{"formula": "intermetallic Fe8Cd", "sg": "I4/mmm, no. 139", "xc": "DFT (r2SCAN)", "crystallographic density D_x [g cm⁻³]": 8.123, "average nearest-neighbor distance [Å]": 2.442, "lattice parameter along the a axis [Å]": 8.783, "unit-cell parameter c [Å]": 2.964, "mean distance between the cadmium site and the 8 closest atoms [Å]": 2.660}
{"formula": "intermetallic YRuPt", "sg": "Imma, no. 74", "xc": "DFT (r2SCAN)", "crystallographic density D_x [g cm⁻³]": 11.74, "average nearest-neighbor distance [Å]": 2.765, "lattice parameter along the a axis [Å]": 5.102, "b lattice parameter [Å]": 5.409, "unit-cell parameter c [Å]": 7.891, "mean distance between the platinum site and the 6 closest atoms [Å]": 2.708}